We ran PET-OMAD-S+D3(BJ) (machine-learned potential) on $\mathrm{W_{Re}}$ in cubic BaSrLiReO$_6$ [#216] (on 1 of 4 sublattice sites) and found that its substitutional energy is -1.20 eV.
When I substituting for Br in Na6O2BrCl [Fm-3m] (1 in 4) is calculated with WC (remark: doubtful: it includes the strain energy of another functional's geometry), the substitutional energy is 0.56 eV.
We ran r2SCAN on $\mathrm{Zr_{W}}$ in orthorhombic NbWCN [#25] (ε$_{biaxial}$ = -4.5%, strain plane (010) in the ordered-cell basis, doping level 1/8) and found that its substitutional energy is -0.60 eV.
We ran r2SCAN+D3(BJ) on $\mathrm{Te_{Se}}$ in hexagonal HfSSe [#187] (on 1 of 8 sublattice sites) and found that its substitutional energy is 0.94 eV.
We ran LDA on $\mathrm{Te_{As}}$ in orthorhombic Al$_4$P$_3$As [#38] (doped at 1 in 4, biaxially strained by -1.2% in the (001) plane) and found that its substitutional energy is 1.09 eV.
We ran PBE+D2 on Si substituting for Ga in Sc2GaN3 [P-3m1] (1 in 4) (remark: doubtful: it includes the strain energy of another functional's geometry) and found that its substitutional energy is -0.26 eV.
We ran LDA on $\mathrm{S_{N}}$ in trigonal TaMoN$_2$ [#164] (on 1 of 18 sublattice sites) (remark: doubtful: it includes the strain energy of another functional's geometry) and found that its substitutional energy is 2.62 eV.
We ran r2SCAN+rVV10 on $\mathrm{As_{Se}}$ (next to 3 Ti) in trigonal TiMoS$_2$Se$_2$ [#156] (on 1 of 8 sublattice sites) (remark: doubtful: it includes the strain energy of another functional's geometry) and found that its substitutional energy is 1.90 eV.
When $\mathrm{As_{S}}$ (site 1 of 3) in monoclinic Mo$_4$S$_3$Te$_5$ [#6] (on 1 of 6 sublattice sites) is calculated with r2SCAN+rVV10 (remark: doubtful: it includes the strain energy of another functional's geometry), the substitutional energy is 1.80 eV.
We ran LDA on $\mathrm{In_{Cd}}$ in orthorhombic MgCdZn$_2$O$_4$ [#25] (1-in-4 doping, with -3% equibiaxial strain parallel to (100), a {100} plane of the underlying tetragonal lattice) and found that its substitutional energy is -0.63 eV.
When $\mathrm{Ga_{Hf}}$ in cubic GeHfO$_4$ [#216] (on 1 of 4 sublattice sites) is calculated with PET-OMat-S (machine-learned potential), the substitutional energy is 7.33 eV.
We ran SevenNet-0+D3(BJ) (machine-learned potential) on Hg substituting for In in InGa3Al2N6 [P-4m2] (1 in 4) and found that its substitutional energy is 2.64 eV.